formula & space group & system & method & effective nonlinear coefficient d_eff at 532 nm in the optimum phase-matching direction [pm/V] & phase-matched second-harmonic figure of merit d_eff²/n³ at a fundamental wavelength of 532 nm [pm²/V²] & powder SHG coefficient at 532 nm [pm/V] & largest second-harmonic d coefficient for all-parallel polarisations at a fundamental wavelength of 532 nm [pm/V] \\
\hline
LiBrO3·H2O & P1, no. 1 & wavelength: 532 & at 532 nm, r2SCAN carried to HSE06's gap by Miller's rule & 3.61 & 3.068 & 4.21 & 9.45 \\